First-principles data

MgHfZrAg in P4mm by DFT-PBEsol → elastic Debye temperature 269.9 K
double perovskite Rb2NaInF6 by LDA+SOC → volume 15 Å³/atom
La2PtTe in R-3m, rhombohedral by PET-OMat-S (machine-learned potential) → formation energy -1.4 eV/atom
KTlS in P3m1, trigonal by DFT-HSE06 → calculated smallest direct gap 2.307 eV
BaSrIn in F-43m, cubic by MS-B86bl → density of states within about 0.2 eV of the Fermi level 1.507 states/eV per atom, mean Fermi velocity 1.873 10⁵ m/s
Ru2AgNi in P4mm, tetragonal by DFT-PBEsol → lowest optical phonon at the zone centre (negative if imaginary) 105.0 cm⁻¹, resistivity from phonons at 300 K (in the basal plane) 12.74 μΩ cm, resistivity from phonons at 300 K (along c) 21.73 μΩ cm, electron-phonon coupling constant λ 0.477, electrons' mean free path at 300 K 5.814 nm
HfSn3SSe7 in P3m1, trigonal, +1.2% isotropic strain within the (0001) plane by r²SCAN+D3(BJ) → volume 26 Å³/atom
PtNi2Cu3 in P-6m2, hexagonal by EAM (force field) → elastic constant C44 39.16 GPa, Poisson's ratio (Hill average) 0.338, longitudinal speed of sound in a polycrystal 4.215 km/s, transverse speed of sound in a polycrystal 2.084 km/s, elastic Debye temperature 304.9 K
KLi2PO3S in Cm by DFT-r2SCAN → formation energy -2.1 eV/atom
PtSeO4 in I-4, tetragonal by TM → volume 13 Å³/atom
Cs2ScInI4Br2 in P-1, triclinic by DFT-PBEsol (remark: doubtful) → hole mass (harmonic mean over directions) 0.600 m_e
LaYO4 in P1, +4.5% biaxial strain in the (010) plane by DFT-r2SCAN → longest distance from Y to its first shell of neighbours 2.505 Å, strain normal to the (010) plane -3.368 %